First-principles data

| formula | space group | system | theory | result | experiment |
|---|---|---|---|---|---|
| rutile SnO2 | P42/mnm | (100) surface, 9.5 Å film | PBE+D3(BJ) | ionization potential 7.84 eV | SnO2 (P42/mnm): ionisation energy = 8.6 eV |
| WSeTe | - | freestanding sheet | r²SCAN | electron affinity 3.62 eV | - |
| wurtzite ZnSe | - | (10-10) slab, 6.9 Å slab | HSEsol | calculated smallest direct gap 2.884 eV | bulk ZnSe (wurtzite, P63mc): band gap = 2.8 eV (0 K, direct) |
| orthorhombic ordered Ge0.0625Si0.9375 | Amm2 | neutral vacancy on the Si sublattice (site 3 of 8), supercell of 32 atoms, under silicon-rich conditions | PET-OMat-S (machine-learned potential) | formation energy 3.28 eV | - |